DFT-r2SCAN gives Sc3Au2Ga in P4/mmm a single-crystal elastic constant C33 of 137.3 GPa, a single-crystal elastic constant C44 of 55.86 GPa, a Poisson's ratio from the Hill-averaged bulk and shear moduli of 0.323, a longitudinal wave velocity of the polycrystalline aggregate of 4.298 km/s, a transverse sound velocity vt of the polycrystalline aggregate of 2.196 km/s and a Debye temperature (elastic) of 273.4 K. DFT-r2SCAN gives VCoSi in No. 189 (in the MnCoSi lattice) a calculated band gap of 0.0 eV. DFT-r2SCAN predicts that TiRuRhAl in No. 216 (under biaxial strain of -2.4% in the (110) plane) has a ρ of 8.628 g cm⁻³, a mean distance to the closest neighbouring atom of 2.555 Å, a minimum first-shell distance around Ti of 2.555 Å, a maximum first-shell Ti–neighbour separation r_max of 2.632 Å and a perpendicular strain ε⊥ along the (110) normal of 1.688 %. TPSS predicts that strontium metatantalate (SrTa2O6) in No. 123 (remark: doubtful) has a directionally averaged hole effective mass (harmonic mean) of 1.431 m₀. SOGGA11 gives CuGeSiP3 in No. 8 (Cm-type order, 57% pairs of dissimilar atoms) (remark: doubtful: it includes the strain energy of another functional's geometry) a heat of formation of -0.1 eV atom⁻¹. M11-L predicts that PtAg3 in Pm-3m (at 4 GPa) (remark: doubtful: the k-mesh, or the interpolation on it, may be too coarse) has an average DOS within approximately ±0.2 eV of the Fermi level of 0.228 states/eV per atom and a mean Fermi velocity ⟨vF⟩ of 10.47 10⁵ m/s. DFT-PBEsol predicts that HfZrSi2C4 in P3m1 (+4.5% biaxial strain in the (0001) plane, other dimensions held) has a strong-absorption onset (α = 10 μm⁻¹) of 1.126 eV, a reflectance R at λ = 589 nm of 32.71 %, an optical constant n at 589 nm of 3.522, an optical constant k at λ = 589 nm of 0.700, an optical constant n at 193 nm of 1.873 and an optical constant k at λ = 193 nm of 2.550. DFT-PBEsol predicts that BaSrLi2S2F2 in No. 99 has a heat of formation of -2.5 eV atom⁻¹. BEEF-vdW gives BaSrHgGe in No. 216 a heat of formation of -0.5 eV atom⁻¹. DFT-HSE06 gives Na2InGaS4 in No. 38 a volume of 25 Å³ per atom. DFT-PBEsol gives Mn3Ni2 in No. 123 (remark: doubtful) a VRH shear modulus G of 61.14 GPa, a Hill Young's modulus EH of 164.0 GPa, a single-crystal elastic constant C11 of 248.8 GPa, a single-crystal elastic constant C12 of 100.8 GPa, a single-crystal elastic constant C13 of 166.2 GPa and a single-crystal elastic constant C33 of 187.1 GPa. DFT-PBEsol predicts that Ba2Ga3Al4Ge in No. 115 (under biaxial strain of +3% in the (001) plane) has an average DOS within approximately ±0.2 eV of the Fermi level of 0.280 states/eV per atom and a direction-averaged in-plane stress σip (positive for tension) of 2.751 GPa. PET-OMat-S (machine-learned potential) gives NbCo2 in No. 194 (under biaxial strain of -1.6% in the (0001) plane) a strain energy of 8.563 meV/atom and a direction-averaged in-plane stress σip (positive for tension) of -6.919 GPa. WC gives Pd3Cd in No. 221 (in the Pd3In lattice) (remark: doubtful) a mean Fermi velocity ⟨vF⟩ of 3.353 10⁵ m/s. SevenNet-0 (machine-learned potential) gives MgCdSSe in No. 160 a volume of 26 Å³ per atom. DFT-PBEsol predicts that MoMnIrGe in F-43m (remark: doubtful) has a net spin moment of 0.5 μ_B/atom.